First-principles data

Formula & Symmetry & Case & Functional & Remark & WF [eV] & measured \\
\hline
Ta4Rh5 & - & (100) thin film, thickness ≈ 8 Å, indexed as {110} in the underlying cubic cell & LDA & - & 4.55 & - \\
Y3Ge2 & P4/mbm & (100) slab, slab thickness = 7.5 Å & r²SCAN & - & 3.05 & - \\
CrIr5 & - & (10-10) thin film, ~12 Å thick ({11-20} of the parent hexagonal lattice), outermost Ir replaced by Rh & HSE & - & 4.17 & - \\
CuI & - & neutral iodine vacancy (V_I) in a sheet, supercell of 36 atoms & GGA-PBEsol & doubtful & 4.86 & - \\
Y3PtIn5 & P-62m & (10-10) slab, slab thickness = 6.4 Å & r²SCAN & - & 3.75 & - \\
Ti5NbAl6 & Immm & (001) slab, slab thickness = 17.8 Å & r2SCAN+SOC & - & 4.04 & - \\
PdIn & C2/m & (100) slab, slab thickness = 12.2 Å & HSE & - & 4.22 & - \\
Co2AgAl & P3m1 & (11-20) slab, slab thickness = 6.7 Å & HSE & - & 4.18 & - \\
ZrCoGe & Pnma & (010) slab, slab thickness = 3.9 Å & optPBE-vdW & - & 4.47 & - \\
Ta2Te3 & - & nanosheet & HSE & - & 4.84 & - \\
Ni & Fm-3m & (111) slab, slab thickness = 10.0 Å & r²SCAN & - & 4.88 & work function = 5.2 eV ((111) face) \\
Heusler MgNi2In & - & (110) slab, slab thickness = 6.5 Å & MGGAC & - & 4.46 & - \\
Sc2FeAl4Ge2 & I4/mmm & (001) slab, slab thickness = 9.4 Å & GGA-PBEsol & - & 3.47 & - \\
MnFe2CoNi2 & P4mm & (110) surface, 6.9 Å film & HSE & - & 4.28 & - \\
TiNb2Mo3 & P4/mmm & (110) slab, slab thickness = 6.7 Å & HSE03 & - & 4.70 & - \\
Pd4Ni & I4/mmm & (101) slab, slab thickness = 8.1 Å & GGA-PBEsol & - & 4.86 & - \\
ZrSbSe & Immm & (100) slab, slab thickness = 3.8 Å & LDA & - & 4.22 & - \\
Ru2RhCo3 & P3m1 & (11-20) slab, slab thickness = 5.2 Å & GGA-PBEsol & - & 4.61 & - \\
ordered Ge2.5Si1.5C & Imm2 & (010) slab, slab thickness = 3.6 Å & LDA & - & 4.53 & - \\
Ni3Sn2Sb & Cmcm & (100) slab, slab thickness = 17.7 Å & LDA & - & 4.74 & - \\
IrCo4Ni3 & P3m1 & (11-20) slab, slab thickness = 5.1 Å & r²SCAN & - & 4.55 & - \\
IrRhCoCu & P3m1 & (11-20) slab, slab thickness = 7.9 Å & GGA-PBEsol & - & 4.62 & - \\
perovskite YFeO3 & - & (100) slab, slab thickness = 11.1 Å & vdW-DF & - & 4.19 & - \\
HgBi2 & P-3m1 & (10-10) surface, 15.6 Å film & r2SCAN+D3(BJ)+SOC & - & 4.06 & - \\